Computed values

Within vdW-DF2, CO(ads) on clean Ru(10-10) (coverage 1.09 × 10¹⁴ cm⁻², molecular state) is found to have a shortest bond from adsorbate C to surface Ru of 1.92 Å.
Within rev-vdW-DF2, adsorbed CH3C(C)C(C)CH2 on Al/Ru-terminated RuAl(110) is found to have a shortest bond from adsorbate C to surface Ru of 1.90 Å, a shortest bond from adsorbate C to surface Al of 2.18 Å and a longest C-C bond length within the adsorbate of 1.53 Å.